r2SCAN predicts that Y7B10 in Immm (spin polarization neglected) has a theoretical bandgap of 0.00 eV.